Within r2SCAN+rVV10, a free-standing (101) slab of polar orthorhombic (Pca21) ZrO$_{2}$ with 8 cation layers (polar axis c, with 2 H2O taken up on each face and 1 × (H⁺ taken off on the positive face and H⁺ added on the negative face) per 37 Å² cell) (remark: not checked against measurements) is found to have a surface energy γ (mean of both faces, relative to the crystal and free H2O at 0 K) of 0.34 J/m2, an E$_{form}$ from bulk monoclinic P21/c and free molecular H$_{2}$O at 0 K of 132.2 meV per cation, a parent-crystal ΔE vs. bulk monoclinic (P21/c) of 34.8 meV per cation and a change in total energy per cell when the adsorbate-free film takes up H$_{2}$O (negative if stabilizing) of -8.361 eV.
Within PBEsol in Quantum ESPRESSO on r2SCAN+rVV10 geometries, a free-standing Hf$_{0.5}$Zr$_{0.5}$O$_{2}$ slab (parent phase: non-polar orthorhombic Pbcn, orientation: (100), cation layers: 5) (indexed on a 4.9 × 5.7 × 5.2 Å cell, Hf and Zr in alternate planes, bare) (remark: not checked against measurements) is found to have a surface energy γ (mean of both faces) of 1.86 J/m2.
Within one-shot HSE06 on r2SCAN+rVV10 orbitals and geometries, a substrate-free HfO$_{2}$ film 6 cation layers thick, cut parallel to the (001) plane of the tetragonal P42/nmc crystal (indexed on a 3.6 × 3.6 × 5.2 Å cell, with 2 × (O replaced by 2 F) on each face per 25 Å² cell) (remark: not checked against measurements; it may have no barrier to the lower form; only metastable) is found to have a surface energy γ (mean of both faces, relative to the crystal and free HF and H2O at 0 K) of -0.79 J/m2, an energy above the monoclinic bulk (space group P21/c), with HF and H$_{2}$O referenced to the free molecules at 0 K of -52.4 meV per cation, a surface reaction energy for HF on the bare film, per O swapped for 2 F with H$_{2}$O eliminated (negative if downhill) of -1.681 eV and an ionization energy shift with respect to the bare film (referenced to the bulk band edge, average of both faces) of 0.41 eV.